First-principles data

(001)-oriented monoclinic Br₂I₄Rb₂Tc surface [C2/m], film 6.3 angstroms in thickness / r2SCAN+SOC / theoretical VBM–CBM gap: 0.00 eV
Pt3In [I4/mmm] / MS-B86bl / electronic DOS in a window of about ±0.2 eV centered on the Fermi energy: 0.933 states/eV per atom / average v_F: 3.221 10⁵ m/s